DFT results

ZrAu2 [I4/mmm, #139] was studied in PBE0, where its spin moment of zirconium equals 0.22 μ_B.